When Mn on W's site beside an adatom of H in free-standing monolayer 2H-WSe2 is calculated with rev-vdW-DF2 (remark: the same atoms are lower as another defect; a lower bound, as the guest's own compounds aren't counted; not checked against measurements), the formation energy when neutral (W-rich, with Mn from α-Mn and H from H2 gas) is 2.24 eV and the formation energy when neutral (Se-rich, with Mn from α-Mn and H from H2 gas) is 0.76 eV. We ran rev-vdW-DF2 on As substitutional at the In site of freestanding single-layer InSe (remark: its spin or shape changed in this method; not checked against measurements) and found that its formation energy when neutral (from solid As and solid In) is 1.82 eV.